Simulation summary

| crystal | space group | system | method | remark | result |
|---|---|---|---|---|---|
| titanium(II) selenide | Pnma, No. 62 | neutral Ti-on-Se antisite (TiSe), 32-atom host supercell | GFN1-xTB (tight binding) | - | density of electronic states g(E) within roughly 0.4 eV on either side of the Fermi level 3.057 states/eV per atom |
| HfTaPd2Si4 | Pm, No. 6 | Pt substitutional on Pd (PtPd) (site 1 of 2), -1% biaxial strain in the (100) plane (indexed on the ordered cell), 25% Pt doping | GGA-PBE | - | density of electronic states g(E) within roughly 0.4 eV on either side of the Fermi level 0.376 states/eV per atom |
| ordered Ta0.5Nb0.5Al3 | Cmmm, No. 65 | neutral missing Nb atom (VNb), biaxial ε∥ = -0.75% on (010) ≡ {001}_tet, 32 atoms/cell | GGA-PBE | - | density of electronic states g(E) within roughly 0.4 eV on either side of the Fermi level 0.249 states/eV per atom |
| Ag4B3C | P-6m2, No. 187 | - | LAK | - | density of electronic states g(E) within roughly 0.4 eV on either side of the Fermi level 0.216 states/eV per atom |
| Fe2Co3Ni3 | P4mm, No. 99 | - | revPBE | - | density of electronic states g(E) within roughly 0.4 eV on either side of the Fermi level 0.873 states/eV per atom; spin polarization P close to the Fermi level -46.15 %; largest local spin magnetic moment μ_spin 2.742 Bohr magnetons |
| Si4GeC3 | P-43m, No. 215 | - | vdW-DF2 | doubtful | density of electronic states g(E) within roughly 0.4 eV on either side of the Fermi level 0.078 states/eV per atom |
| bcc vanadium metal | - | - | GGA-PBE | - | density of electronic states g(E) within roughly 0.4 eV on either side of the Fermi level 1.632 states/eV per atom |
| V2MoReS8 | - | two-dimensional structure | rev-vdW-DF2 | doubtful | density of electronic states g(E) within roughly 0.4 eV on either side of the Fermi level 0.303 states/eV per atom |
| Mg2AuCu3 | R-3m, No. 166 | neutral missing Cu atom (VCu), -0.75% equibiaxial strain in (0001) ∥ cubic {111}, supercell size: 24 atoms | GGA-PBE | - | density of electronic states g(E) within roughly 0.4 eV on either side of the Fermi level 0.366 states/eV per atom |
| NbV3O8 | Pmm2, No. 25 | - | optB86b-vdW | - | density of electronic states g(E) within roughly 0.4 eV on either side of the Fermi level 0.348 states/eV per atom; spin polarization P close to the Fermi level 66.02 %; largest local spin magnetic moment μ_spin 1.350 Bohr magnetons |
| VFe2Al | Fm-3m, No. 225 | - | GGA-PBEsol | - | density of electronic states g(E) within roughly 0.4 eV on either side of the Fermi level 0.320 states/eV per atom |
| RuCuAl4 | P4/mmm, No. 123 | - | GGA-PBE | - | density of electronic states g(E) within roughly 0.4 eV on either side of the Fermi level 0.382 states/eV per atom; VRH shear modulus G 52.52 GPa; polycrystalline Young's modulus (Hill) 135.4 GPa; elastic tensor component C11 193.2 GPa; elastic tensor component C12 36.79 GPa; elastic tensor component C13 62.42 GPa |
| Ru3RhAl4 | Im-3m, No. 229 | - | GGA-PBEsol | - | density of electronic states g(E) within roughly 0.4 eV on either side of the Fermi level 0.660 states/eV per atom; VRH shear modulus G 114.5 GPa; polycrystalline Young's modulus (Hill) 292.2 GPa; highest zone-center phonon frequency of the computed cell 363.1 cm^-1; enthalpy of mixing ΔH_mix from the Pm-3m end members RhAl and RuAl -15.69 meV atom⁻¹; Hill-averaged Poisson ratio 0.277 |
| TaW2ZrS8 | Pmm2, No. 25 | - | DFT-LDA | - | density of electronic states g(E) within roughly 0.4 eV on either side of the Fermi level 0.457 states/eV per atom |
| CuO | P42/mmc | - | GGA-PBE | - | density of electronic states g(E) within roughly 0.4 eV on either side of the Fermi level 0.556 states/eV per atom |
| HfAuGa | P-6m2, No. 187 | (11-20)-oriented surface, 4.5 Å thin film | GGA-PBE | - | density of electronic states g(E) within roughly 0.4 eV on either side of the Fermi level 1.058 states/eV per atom |
| Si2CGe | Pm, No. 6 | neutral missing C atom (VC) (site 2 of 3), 24-atom host supercell | GGA-PBEsol | - | density of electronic states g(E) within roughly 0.4 eV on either side of the Fermi level 0.199 states/eV per atom |
| La4CuNiO8 | Cmmm | - | GGA-PBEsol | doubtful | density of electronic states g(E) within roughly 0.4 eV on either side of the Fermi level 0.367 states/eV per atom; spin polarization P close to the Fermi level -46.10 % |
| ordered Hf0.25Zr0.25Ti0.5N | I-4m2, No. 119 | - | GGA-PBEsol | - | density of electronic states g(E) within roughly 0.4 eV on either side of the Fermi level 0.406 states/eV per atom |
| ordered Ta0.5Nb0.5Te2 | P-6m2, No. 187 | neutral missing Te atom (VTe) (next to 3 Ta), 24-atom host supercell | PBE+D3(BJ) | doubtful | density of electronic states g(E) within roughly 0.4 eV on either side of the Fermi level 0.744 states/eV per atom |
| Pb3CdSn2Te6 | Cmmm | - | WC | - | density of electronic states g(E) within roughly 0.4 eV on either side of the Fermi level 0.115 states/eV per atom |
| NbMoSe3Te | P3m1 | neutral Mo-on-Nb antisite, 24-atom cell | LAK | - | density of electronic states g(E) within roughly 0.4 eV on either side of the Fermi level 0.335 states/eV per atom |
| ordered TiSi0.5Ge0.5 | Pmmm, No. 47 | neutral interstitial H (H_i), 32-atom host supercell | GGA-PBE | - | density of electronic states g(E) within roughly 0.4 eV on either side of the Fermi level 0.632 states/eV per atom |
| palladium diarsenide | I4/mmm, No. 139 | neutral As self-interstitial (As_i), 27-atom host supercell | TPSS | - | density of electronic states g(E) within roughly 0.4 eV on either side of the Fermi level 0.397 states/eV per atom |